DFT results

DD-r2SCAN run on diamond-cubic germanium, substitutional Pt, net spin 0 μB at charge 0 and 1 μB at charge -1 (remark: the spin is unsure) finished: configuration coordinate displacement ΔQ for the 0/-1 transition = 5.03 amu^½ Å, peak atomic displacement for the 0/-1 charge-state pair = 0.19 Å
DD-r2SCAN run on beta-silicon nitride, Ge-for-Si substitution next to a N-site vacancy, on the N site with 3 Si neighbours at a mean 1.74 Å, net spin 1 μB at charge -2 and 0 μB at charge -3, in a metastable form at charge -2 (remark: it has rearranged away from the named sites) finished: configuration coordinate displacement ΔQ for the -2/-3 transition = 2.70 amu^½ Å, peak atomic displacement for the -2/-3 charge-state pair = 0.27 Å
HSE06 run on monoclinic HfO2 in P21/c, Te on O's site, on the O site with 3 Hf neighbours at a mean 2.08 Å, net spin 1 μB at charge +1 and 0 μB at charge 0 (remark: it has rearranged away from the named sites; one charge is never the lowest (negative U)) finished: configuration coordinate displacement ΔQ for the +1/0 transition = 3.61 amu^½ Å, peak atomic displacement for the +1/0 charge-state pair = 0.20 Å
r²SCAN run on alpha-alumina in R-3c, No. 167, Ru-for-Al substitution, net spin 3 μB at charge +2 and 2 μB at charge +1 finished: configuration coordinate displacement ΔQ for the +2/+1 transition = 0.88 amu^½ Å, peak atomic displacement for the +2/+1 charge-state pair = 0.08 Å
HSE06 run on H_i near the pseudomorphic Si0.75Ge0.25/Si(001) interface, 1.3 Å into the Si0.75Ge0.25 from interface 1, bonded to 2 Si at charge +1, bonded to 1 Si at charge -1 (remark: one site in one model; its depth differs with its charge; this method missed its lab check; includes rebonding) finished: configuration coordinate displacement ΔQ for the +1/-1 transition = 4.9 amu^½ Å
HSE06 run on zinc blende SiGe, Pd-for-Si substitution, an ordered alloy, net spin 1 μB at charge +1 and 0 μB at charge 0 (remark: the same atoms are lower as another defect; the spin is unsure) finished: configuration coordinate displacement ΔQ for the +1/0 transition = 2.46 amu^½ Å, peak atomic displacement for the +1/0 charge-state pair = 0.11 Å
HISS run on IGZO in P2/m, No. 10, Si-for-Ga substitution next to an O-site vacancy, with its cations ordered, on the O site with 1 Ga + 3 In neighbours at a mean 2.15 Å, net spin 0 μB at charge +3 and 1 μB at charge +2 (remark: one charge is never the lowest (negative U); the pair isn't bound at some charges) finished: configuration coordinate displacement ΔQ for the +3/+2 transition = 5.12 amu^½ Å, peak atomic displacement for the +3/+2 charge-state pair = 0.40 Å
DD-r2SCAN run on wurtzite GaN in P63mc, Na on Ga's site, net spin 1 μB at charge -1 and 0 μB at charge -2 finished: configuration coordinate displacement ΔQ for the -1/-2 transition = 1.69 amu^½ Å, peak atomic displacement for the -1/-2 charge-state pair = 0.11 Å
DD-r2SCAN run on c-indium oxide, Ni-for-In substitution, on the In site with 6 O neighbours at a mean 2.18 Å, net spin 0 μB at charge +1 and 1 μB at charge 0 finished: configuration coordinate displacement ΔQ for the +1/0 transition = 2.33 amu^½ Å, peak atomic displacement for the +1/0 charge-state pair = 0.27 Å
HSE06 run on wurtzite aluminum nitride, Si-for-N substitution, net spin 3 μB at charge +2 and 2 μB at charge +1 (remark: the spin is unsure) finished: configuration coordinate displacement ΔQ for the +2/+1 transition = 1.49 amu^½ Å, peak atomic displacement for the +2/+1 charge-state pair = 0.14 Å
r²SCAN run on α-quartz SiO2 in P3221, P on O's site, net spin 1 μB at charge +4 and 0 μB at charge +3, in a metastable form at charge +4 (remark: it has rearranged away from the named sites; one charge is never the lowest (negative U); an unsure charge correction; one charge would lose its carrier to a band) finished: configuration coordinate displacement ΔQ for the +4/+3 transition = 13.03 amu^½ Å, peak atomic displacement for the +4/+3 charge-state pair = 1.13 Å
HISS run on 4H-silicon carbide, interstitial Ir atom, net spin 1 μB at charge +2 and 0 μB at charge +1, in a metastable form at charge +2 (remark: one charge is never the lowest (negative U)) finished: configuration coordinate displacement ΔQ for the +2/+1 transition = 1.70 amu^½ Å, peak atomic displacement for the +2/+1 charge-state pair = 0.10 Å
DD-r2SCAN run on silicon-I, interstitial H atom, net spin 1 μB at charge 0 and 0 μB at charge -1, in a metastable form at charge 0 (remark: one charge is never the lowest (negative U)) finished: configuration coordinate displacement ΔQ for the 0/-1 transition = 1.41 amu^½ Å, peak atomic displacement for the 0/-1 charge-state pair = 0.25 Å
HSE06 run on near-interfacial V_O in an amorphous HfO2/InGaZnO4 bilayer, both layers amorphous, 2.7 Å into the amorphous InGaZnO4 from interface 1, at a site bonded to 1 Ga + 1 In + 1 Zn (remark: one site in one model; one charge is only metastable; the glass itself may hold the carrier; a lower structure may be missing; this method missed its lab check; includes rebonding) finished: configuration coordinate displacement ΔQ for the +2/0 transition = 22.5 amu^½ Å
HSE06 run on O vacancy close to the interface between Al2O3 and 4H-SiC(0001), 5.9 Å into the amorphous Al2O3 from interface 1, the Si face, (0001), of 4H-SiC against Al2O3, at a site bonded to 3 Al (remark: one site in one model; includes a wider rearrangement of the stack; not converged with the cell's size; a lower structure may be missing; this method missed its lab check; includes rebonding) finished: configuration coordinate displacement ΔQ for the +2/0 transition = 13.7 amu^½ Å
HSE06 run on zinc-blende GaAs in F-43m, As on Ga's site, net spin 1 μB at charge +1 and 0 μB at charge 0 (remark: this level is far from its measurements) finished: configuration coordinate displacement ΔQ for the +1/0 transition = 1.59 amu^½ Å, peak atomic displacement for the +1/0 charge-state pair = 0.06 Å
HSE06 run on near-interfacial V_O in an amorphous HfO2/In2O3 bilayer, both layers amorphous, 6.5 Å into the amorphous In2O3 from interface 2, at a site bonded to 4 In (remark: one site in one model; one charge is only metastable; the glass itself may hold the carrier; not converged with the cell's size; a lower structure may be missing; this method missed its lab check; includes rebonding) finished: configuration coordinate displacement ΔQ for the +2/0 transition = 28.8 amu^½ Å
HSE06 run on O_i near the a-HfO2/a-In3GaZn2O8 interface, 0.4 Å into the amorphous In3GaZn2O8 from interface 1, bonded to 1 Hf + 1 O + 2 Zn at charge 0, bonded to 2 In + 2 Zn at charge -2 (remark: one site in one model; the glass itself may hold the carrier; not converged with the cell's size; this method missed its lab check; includes rebonding) finished: configuration coordinate displacement ΔQ for the 0/-2 transition = 18.2 amu^½ Å
HSE06 run on wurtzite zinc oxide, Ag-for-Zn substitution, net spin 2 μB at charge +1 and 1 μB at charge 0 finished: configuration coordinate displacement ΔQ for the +1/0 transition = 2.08 amu^½ Å, peak atomic displacement for the +1/0 charge-state pair = 0.14 Å
HISS run on rock salt magnesium oxide, P-for-O substitution, net spin 0 μB at charge +5 and 1 μB at charge +4 (remark: it has rearranged away from the named sites; one charge is never the lowest (negative U); an unsure charge correction) finished: configuration coordinate displacement ΔQ for the +5/+4 transition = 6.64 amu^½ Å, peak atomic displacement for the +5/+4 charge-state pair = 0.71 Å
HSE06 run on monoclinic zirconia, Os-for-Zr substitution, net spin 1 μB at charge -3 and 0 μB at charge -4, in a metastable form at charge -4 (remark: one charge is never the lowest (negative U); it has rearranged away from the named sites) finished: configuration coordinate displacement ΔQ for the -3/-4 transition = 1.76 amu^½ Å, peak atomic displacement for the -3/-4 charge-state pair = 0.11 Å
DD-r2SCAN run on sinoite (disilicon dinitride oxide), Si-site vacancy, net spin 0 μB at charge -2 and 1 μB at charge -3, in a metastable form at charge -2 finished: configuration coordinate displacement ΔQ for the -2/-3 transition = 6.92 amu^½ Å, peak atomic displacement for the -2/-3 charge-state pair = 0.86 Å
HISS run on beta-gallium oxide in C2/m, No. 12, Te-for-O substitution, on the O site with 3 Ga neighbours at a mean 1.91 Å, net spin 1 μB at charge +1 and 0 μB at charge 0 (remark: one charge is never the lowest (negative U)) finished: configuration coordinate displacement ΔQ for the +1/0 transition = 3.65 amu^½ Å, peak atomic displacement for the +1/0 charge-state pair = 0.25 Å